{"formula": "PrErH2Cl4", "sg": "P-6m2", "case": "S on Cl's site, site 2h at 1/3 2/3 0.37", "xc": "HSE06 hybrid DFT", "remark": "4f levels left out", "(+/−) transition level above the valence band [eV]": 2.91, "(+/−) transition level below the conduction band [eV]": 2.09}
{"formula": "Ba2Hf3O8", "sg": "C2/m", "case": "missing hafnium atom, site 4h at 0 0.26 0.5", "xc": "HSE06 hybrid DFT", "remark": "further charges may be stable", "(+/0) donor level above the valence band [eV]": 1.36, "(+/0) donor level below the conduction band [eV]": 4.34, "(0/−) acceptor level above the valence band [eV]": 1.68, "(0/−) acceptor level below the conduction band [eV]": 4.03, "(−/4−) transition level above the valence band [eV]": 2.27, "(−/4−) transition level below the conduction band [eV]": 3.44}
{"formula": "CdBeS2", "sg": "Pna2_1", "case": "missing sulfur atom, site 4a at 0.11 0.15 0.59", "xc": "DD-RSH-CAM", "(2+/0) transition level above the valence band [eV]": 2.02, "(2+/0) transition level below the conduction band [eV]": 2.13, "(0/2−) transition level above the valence band [eV]": 4.02, "(0/2−) transition level below the conduction band [eV]": 0.13}
{"formula": "paralaurionite (lead hydroxide chloride)", "case": "substitutional nitrogen impurity at the oxygen site", "xc": "r²SCAN+rVV10 with HSE06 band edges", "(2+/+) double donor level above the valence band [eV]": 0.94, "(2+/+) double donor level below the conduction band [eV]": 2.85, "(+/0) donor level above the valence band [eV]": 1.10, "(+/0) donor level below the conduction band [eV]": 2.68, "(0/−) acceptor level above the valence band [eV]": 1.14, "(0/−) acceptor level below the conduction band [eV]": 2.65}
{"formula": "stannite CCdTS", "case": "substitutional lithium impurity at the cadmium site", "xc": "HSE06 hybrid DFT", "(0/−) acceptor level above the valence band [eV]": 0.06, "(0/−) acceptor level below the conduction band [eV]": 1.12}
{"formula": "Y3ScO6", "sg": "Ia-3", "case": "Ni on Sc's site", "xc": "r²SCAN with HSE06 band edges", "(−/2−) double acceptor level above the valence band [eV]": 4.63, "(−/2−) double acceptor level below the conduction band [eV]": 0.74, "(2−/3−) triple acceptor level above the valence band [eV]": 5.12, "(2−/3−) triple acceptor level below the conduction band [eV]": 0.25}
{"formula": "SrCa2Se3", "sg": "P-3m1", "case": "substitutional lanthanum impurity at the calcium site", "xc": "r²SCAN+rVV10 with HSE06 band edges", "(+/0) donor level above the valence band [eV]": 2.90, "(+/0) donor level below the conduction band [eV]": 0.07}
{"formula": "Sr2ZnP2", "sg": "Ibam", "case": "C on P's site", "xc": "HSE06 hybrid DFT", "(2+/0) transition level above the valence band [eV]": 0.14, "(2+/0) transition level below the conduction band [eV]": 1.25, "(0/−) acceptor level above the valence band [eV]": 0.78, "(0/−) acceptor level below the conduction band [eV]": 0.62}
{"formula": "ordered Mg0.2Cd0.8S", "sg": "I-4", "case": "sulfur on the cadmium site", "xc": "r²SCAN+rVV10 with HSE06 band edges", "(−/2−) double acceptor level above the valence band [eV]": 2.11, "(−/2−) double acceptor level below the conduction band [eV]": 0.48}
{"formula": "SrCaNF", "sg": "R3m", "case": "O on F's site", "xc": "HSE06 hybrid DFT", "remark": "further charges may be stable", "(0/−) acceptor level above the valence band [eV]": 0.53, "(0/−) acceptor level below the conduction band [eV]": 2.33}
{"formula": "baryte (barium sulphate)", "case": "missing oxygen atom, site 8d at 0.08 0.03 0.81", "xc": "HSE06 hybrid DFT", "(2+/0) transition level above the valence band [eV]": 2.27, "(2+/0) transition level below the conduction band [eV]": 5.85}
{"formula": "C22H8F8", "sg": "P-1", "case": "substitutional oxygen impurity at the fluorine site, site 2i at 0.24 0.8 0.23", "xc": "r²SCAN+rVV10 with HSE06 band edges", "(0/−) acceptor level above the valence band [eV]": 1.66, "(0/−) acceptor level below the conduction band [eV]": 1.77}
{"formula": "boron disulfide (BS2)", "sg": "P2_1/c", "case": "missing boron atom, site 4e at 0.02 0.13 0.25", "xc": "r²SCAN+rVV10 with HSE06 band edges", "(+/0) donor level above the valence band [eV]": 0.29, "(+/0) donor level below the conduction band [eV]": 2.97, "(0/−) acceptor level above the valence band [eV]": 1.42, "(0/−) acceptor level below the conduction band [eV]": 1.84}
{"formula": "ordered Hf0.5Ti0.5O2", "sg": "I4_1/a", "case": "native titanium interstitial", "xc": "HSE06 hybrid DFT", "remark": "further charges may be stable", "(4+/3+) transition level above the valence band [eV]": 3.18, "(4+/3+) transition level below the conduction band [eV]": 1.78, "(3+/2+) triple donor level above the valence band [eV]": 3.39, "(3+/2+) triple donor level below the conduction band [eV]": 1.58, "(2+/+) double donor level above the valence band [eV]": 3.76, "(2+/+) double donor level below the conduction band [eV]": 1.20}
{"formula": "quartz-type germanium oxide", "case": "yttrium–silicon complex (Y_{Ge}–Si_{Ge})", "xc": "PBE0", "remark": "Si_Ge–Y_Ge can rearrange into a lower defect; the host may rearrange around Si_Ge–Y_Ge(+1); the host may rearrange around Si_Ge–Y_Ge(+2)", "(2+/+) double donor level above the valence band [eV]": 0.88}
{"formula": "YCuOSe", "sg": "P4/nmm", "case": "substitutional vanadium impurity at the copper site", "xc": "HSE06 hybrid DFT", "(2+/+) double donor level above the valence band [eV]": 0.38, "(2+/+) double donor level below the conduction band [eV]": 2.05, "(+/0) donor level above the valence band [eV]": 1.52, "(+/0) donor level below the conduction band [eV]": 0.91, "(0/−) acceptor level above the valence band [eV]": 1.93, "(0/−) acceptor level below the conduction band [eV]": 0.50}
{"formula": "orthorhombic barium metaniobate", "sg": "C222_1", "case": "missing oxygen atom, site 8c at -0.0 0.16 0.61", "xc": "DD-RSH-CAM", "remark": "further charges may be stable; The perfect crystal gains by a distortion that a defect or a carrier set off in another calculation, so it is probably unstable at 0 K, and these numbers are for the undistorted form", "(2+/+) double donor level above the valence band [eV]": 4.75, "(2+/+) double donor level below the conduction band [eV]": 0.72}
{"formula": "indium titanate (In2TiO5)", "sg": "Pnma", "case": "titanium on the indium site, site 4c at 0.17 0.25 0.74", "xc": "HSE06 hybrid DFT", "remark": "further charges may be stable", "(+/0) donor level above the valence band [eV]": 3.16, "(+/0) donor level below the conduction band [eV]": 0.53}
{"formula": "BaZn2Si2O7", "sg": "Cmcm", "case": "missing zinc atom", "xc": "HSE06 hybrid DFT", "remark": "further charges may be stable", "(2+/0) transition level above the valence band [eV]": 0.59, "(2+/0) transition level below the conduction band [eV]": 4.68, "(0/−) acceptor level above the valence band [eV]": 0.96, "(0/−) acceptor level below the conduction band [eV]": 4.31, "(−/2−) double acceptor level above the valence band [eV]": 1.45, "(−/2−) double acceptor level below the conduction band [eV]": 3.82}
{"formula": "baddeleyite (zirconium oxide)", "case": "scandium–fluorine complex (Sc_{Zr}–F_{O})", "xc": "PBE0", "(+/0) donor level above the valence band [eV]": 0.68}
{"formula": "Cd2ZnTe2Se", "sg": "Cmc2_1", "case": "substitutional indium impurity at the cadmium site", "xc": "DD-RSH-CAM", "remark": "further charges may be stable", "(+/0) donor level above the valence band [eV]": 2.15, "(+/0) donor level below the conduction band [eV]": 0.05, "(0/−) acceptor level above the valence band [eV]": 2.18, "(0/−) acceptor level below the conduction band [eV]": 0.02}
{"formula": "zinc-blende GaAs", "sg": "F-43m", "case": "K on Ga's site", "xc": "DD-RSH-CAM", "remark": "further charges may be stable", "(0/−) acceptor level above the valence band [eV]": 0.71, "(0/−) acceptor level below the conduction band [eV]": 0.82, "(−/2−) double acceptor level above the valence band [eV]": 0.89, "(−/2−) double acceptor level below the conduction band [eV]": 0.64}
{"formula": "magnesia (MgO)", "sg": "Fm-3m", "case": "titanium–nitrogen complex (Ti_{Mg}–N_{O})", "xc": "PBE0", "(2+/+) double donor level above the valence band [eV]": 0.76, "(+/0) donor level above the valence band [eV]": 4.45, "(0/−) acceptor level above the valence band [eV]": 6.50}
{"formula": "BaCu2O2", "sg": "I4_1/amd", "case": "missing oxygen atom", "xc": "DD-RSH-CAM", "remark": "further charges may be stable", "(2+/+) double donor level above the valence band [eV]": 0.16, "(2+/+) double donor level below the conduction band [eV]": 3.36, "(+/0) donor level above the valence band [eV]": 1.50, "(+/0) donor level below the conduction band [eV]": 2.02}
{"formula": "cubic pyrochlore yttrium digermanate", "case": "native yttrium interstitial", "xc": "r²SCAN with HSE06 band edges", "remark": "further charges may be stable", "(3+/2+) triple donor level above the valence band [eV]": 3.11, "(3+/2+) triple donor level below the conduction band [eV]": 2.08, "(2+/+) double donor level above the valence band [eV]": 3.65, "(2+/+) double donor level below the conduction band [eV]": 1.54, "(+/0) donor level above the valence band [eV]": 5.17, "(+/0) donor level below the conduction band [eV]": 0.02}
{"formula": "Na2CuH3", "sg": "Cmce", "case": "Ca on Na's site, site 8f at 0 0.15 0.57", "xc": "DD-RSH-CAM", "(+/−) transition level above the valence band [eV]": 3.73, "(+/−) transition level below the conduction band [eV]": 1.07}
{"formula": "PdGeO4", "sg": "C2/m", "case": "substitutional fluorine impurity at the oxygen site, site 4i at 0.11 0 0.38", "xc": "r²SCAN+rVV10 with HSE06 band edges", "(+/0) donor level above the valence band [eV]": 2.03, "(+/0) donor level below the conduction band [eV]": 1.08}
{"formula": "LaY7O12", "sg": "C2/c", "case": "native yttrium interstitial", "xc": "DD-RSH-CAM", "remark": "further charges may be stable", "(2−/3−) triple acceptor level above the valence band [eV]": 6.54, "(2−/3−) triple acceptor level below the conduction band [eV]": 0.38}
{"formula": "BN", "sg": "F-43m", "case": "Mg on B's site next to a vacancy of B", "xc": "PBE0", "remark": "Mg_B–v_B(-4) may not be converged; Mg_B–v_B can rearrange into a lower defect", "(3−/4−) transition level above the valence band [eV]": 5.43}
{"formula": "lead iodide hydroxide (Pb(OH)I)", "sg": "Pnma", "case": "missing oxygen atom", "xc": "DD-RSH-CAM", "(2+/0) transition level above the valence band [eV]": 1.64, "(2+/0) transition level below the conduction band [eV]": 2.59, "(0/2−) transition level above the valence band [eV]": 3.71, "(0/2−) transition level below the conduction band [eV]": 0.52}
{"formula": "sphalerite zinc telluride", "case": "missing zinc atom", "xc": "HSE06 hybrid DFT", "(0/−) acceptor level above the valence band [eV]": 0.29, "(0/−) acceptor level below the conduction band [eV]": 1.95, "(−/2−) double acceptor level above the valence band [eV]": 0.46, "(−/2−) double acceptor level below the conduction band [eV]": 1.78}
{"formula": "wurtzite aluminium nitride", "sg": "P6_3mc", "case": "substitutional nickel impurity at the aluminum site", "xc": "DD-RSH-CAM", "(+/0) donor level above the valence band [eV]": 0.52, "(+/0) donor level below the conduction band [eV]": 5.95, "(0/−) acceptor level above the valence band [eV]": 2.22, "(0/−) acceptor level below the conduction band [eV]": 4.25}